At the r2SCAN+rVV10 level, trigonal SnV2I6 [P-3m1, No. 164] (remark: the magnetic order is undecided) shows a largest atomic moment of 2.71 μB, a magnetisation of 0.22 T and a lead of parallel spins over the best other order of 0.0 meV per magnetic atom.
According to HSE06, orthorhombic K2ZnO2 [Ibam, No. 72] has a theoretical least direct gap of 3.72 eV.
At the r2SCAN+rVV10 level, the (100) surface of defect chalcopyrite zinc aluminum telluride shows an ionization energy of 5.53 eV.
According to r2SCANh, InGa14SnO24 [P1] has a net magnetic moment of 0.00 μB/atom.
At the the study of doping limits (r2SCAN, against HSE06's band edges) level, rhombohedral BST 50/50 [R3m, No. 160] shows a p-type doping limit above the valence-band top of 1.04 eV and a n-type doping limit below the conduction-band bottom of -0.79 eV.
At the r²SCAN level, trigonal Ta13Sn2C12 [P-3m1, No. 164] shows a net magnetic moment of 0.00 μB/atom.
At the r²SCAN level, orthorhombic Er4Mg3Si2 [Cmmm, No. 65] shows a bulk modulus of 59 GPa.
According to r2SCAN+rVV10, monoclinic germanium(II) sulfide [Pm, No. 6] has a density of 4.13 g/cm³ and a cohesive energy of 3.82 eV/atom. Experiment gives GeS (Pnma) a cohesive energy of 715 kJ/mol (heats of formation). Experiment gives GeS (amorphous) a density of 3.31 g/cm³.
According to r²SCAN, orthorhombic NaBa2Y3Ag3Te9 [Cmcm, No. 63] has a net magnetic moment of 0.00 μB/atom.
At the r²SCAN level, monoclinic TiTaN [P21/m, No. 11] shows a bulk modulus of 247 GPa.
According to r²SCAN, hexagonal nickel sulphide has a formation energy of -0.49 eV/atom. When it is measured, the formation enthalpy is -92.8 kJ/mol (NiAs type, 298 K).
At the DD-r2SCANH with spin-orbit coupling level, Ga2S3 [P63cm] shows an excess of the least direct gap over the band gap by DD-r2SCANH of 0.00 eV.